Simulation summary

## GaGe2Sb (space group I-42d), Na interstitial defect
the study of a defect (r²SCAN+rVV10, against HSE06's band edges) results
formation energy of the defect with the Fermi level at mid-gap, under growth conditions that favour it: 1.26 eV
energy to form the interstitial from its elemental reservoir at a mid-gap Fermi level: 0.48 eV

## stannite-type CuZn2InS4, Na incorporated on the In sublattice
the study of a defect (r²SCAN, against HSE06's band edges, with one trapped carrier's self-interaction removed) results
formation energy of the defect with the Fermi level at mid-gap, under growth conditions that favour it: 1.66 eV

## Ag2CdSiTeS3 (space group Cm), C incorporated on the S sublattice
the study of a defect (r²SCAN, against HSE06's band edges) results
formation energy of the defect with the Fermi level at mid-gap, under growth conditions that favour it: 3.19 eV

## Zn2HfO4 (space group C2/m), interstitial Co
the study of a defect (r²SCAN, against HSE06's band edges) results
formation energy of the defect with the Fermi level at mid-gap, under growth conditions that favour it: 0.91 eV
energy to form the interstitial from its elemental reservoir at a mid-gap Fermi level: 0.91 eV

## Ca3MgO4 (space group Cmmm), S interstitial defect
the study of a defect (r²SCAN, against HSE06's band edges) results
formation energy of the defect with the Fermi level at mid-gap, under growth conditions that favour it: 3.62 eV
energy to form the interstitial from its elemental reservoir at a mid-gap Fermi level: 2.78 eV

## Cu2InAlSeS3 (space group P1), As incorporated on the Se sublattice
the study of a defect (r²SCAN, against HSE06's band edges) results
formation energy of the defect with the Fermi level at mid-gap, under growth conditions that favour it: 0.78 eV
defect formation energy E_f (most stable site, EF at mid-gap, growth conditions favoring the defect): 0.78 eV

## SnSe5 (space group C2/m), Al interstitial defect
the study of a defect (r²SCAN+rVV10, against HSE06's band edges) results
formation energy of the defect with the Fermi level at mid-gap, under growth conditions that favour it: -0.14 eV
energy to form the interstitial from its elemental reservoir at a mid-gap Fermi level: -2.61 eV

## zircon-type ScVO4 (space group I41/amd), Mg incorporated on the Sc sublattice
the study of a defect (r²SCAN, against HSE06's band edges, with one trapped carrier's self-interaction removed) results
formation energy of the defect with the Fermi level at mid-gap, under growth conditions that favour it: 1.07 eV

## B4C (space group Cm), V on B's site
the study of a defect (r²SCAN, against HSE06's band edges) results
formation energy of the defect with the Fermi level at mid-gap, under growth conditions that favour it: 4.10 eV

## Mg2Cd2TeSe3 (space group C2), Cu incorporated on the Cd sublattice
the study of a defect (r²SCAN+rVV10, against HSE06's band edges) results
formation energy of the defect with the Fermi level at mid-gap, under growth conditions that favour it: 0.79 eV
defect formation energy E_f (most stable site, EF at mid-gap, growth conditions favoring the defect): 0.79 eV

## Ag3Sn2Ge3P6 (space group I-43m), S interstitial defect
the study of a defect (r²SCAN, against HSE06's band edges) results
formation energy of the defect with the Fermi level at mid-gap, under growth conditions that favour it: 1.02 eV
energy to form the interstitial from its elemental reservoir at a mid-gap Fermi level: 0.18 eV

## PdSe2 (space group C2/c), interstitial Na
the study of a defect (r²SCAN, against HSE06's band edges) results
formation energy of the defect with the Fermi level at mid-gap, under growth conditions that favour it: 1.22 eV
energy to form the interstitial from its elemental reservoir at a mid-gap Fermi level: -0.68 eV